diamond cubic silicon (space group Fd-3m), substitutional tin paired with a hydrogen interstitial defect, charge 0, spin 1/2, about C3v symmetry, nucleus: Si with 4 Si at 2.35 to 2.36 Å, 3.95 Å from the atom with the most spin, mean of 3 alike by DD-PBE0 on HSE06 geometries (remark: this charge is never the stable one; sensitive to the k-mesh; the isotropic part lacks core polarization) -> ²⁹Si isotropic hyperfine coupling constant -8.92 MHz, ²⁹Si anisotropic hyperfine parameter b (with A∥ = a + 2b) -3.17 MHz